Simulation summary

formula & system & method & remark & ¹⁷O C_Q [MHz] \\
\hline
InGaZnO$_{4}$ (amorphous) & O atom (bonded to 1 In, 2 Ga and 1 Zn; to 1 In and 2 Ga without the defect; 3.56 Å from the defect) at an O vacancy (charge 0; the missing O was bonded to 3 In and 1 Zn; nearest metals In at 1.7 Å, Zn at 1.7 Å, In at 2.3 Å, In at 2.6 Å and Ga at 3.6 Å) & LAK on r²SCAN geometries & such values missed their lab check; a learned potential made the glass & 3.54 \\